Ga substituting for one Ru atom 0.8 Å beneath the stepped Ru(10-15) surface
functional: rev-vdW-DF2
height of Ga above the clean surface's top atoms: -0.49 Å
displacement of Ga from the lattice site: 0.33 Å
distance from Ga to the nearest Ru: 2.66 Å
Bader charge of Ga: 0.32 e
largest displacement of a host atom: 0.06 Å

Ga in place of one Mo atom 3.0 Å below the Mo(100) surface
functional: rev-vdW-DF2
height of Ga above the clean surface's top atoms: -3.07 Å
displacement of Ga from the lattice site: 0.04 Å
distance from Ga to the nearest Mo: 2.72 Å
Bader charge of Ga: -0.11 e
largest displacement of a host atom: 0.18 Å